We ran DFT-r2SCAN on RaBaCuInS$_4$ (P2$_1$/c) (NSP calculation) and found that its computed smallest direct gap is 1.44 eV.

We ran DFT-r2SCAN on the (0001) face of BeWN$_2$ (P6$_3$mc) (remark: may be polar) and found that its specific surface energy is 2.68 J/m².

We ran DFT-r2SCAN on ThMnAsN (P4/nmm) and found that its calculated density is 8.20 g/cm³ and its crystal binding energy relative to isolated atoms is 5.64 eV per atom.

When InB (R-3m) is calculated with DFT-r2SCAN, the net spin moment is 0.00 μ_B/atom.